When BiNb3O9 (P21/m) is calculated with HSE, the high-frequency dielectric constant is 5.76, the refractive index n is 2.40, the linear birefringence is 0.149, the sub-gap reflectivity R is 0.170 and the electronic dipole polarizability is 24.5 Å³ per formula unit.
We ran HSE06 with spin–orbit coupling on electron transport in C9H9Br2CuN2 (#12) (remark: The electrons are so heavy that they may hop rather than move in bands, which the calculation assumes) and found that its largest ratio of power factor to scattering time at room temperature is 4.9 ×10¹⁰ W/(m K² s), its largest ratio of power factor to scattering time at 600 K is 7.1 ×10¹⁰ W/(m K² s) and its largest ratio of power factor to scattering time at 900 K is 8.1 ×10¹⁰ W/(m K² s).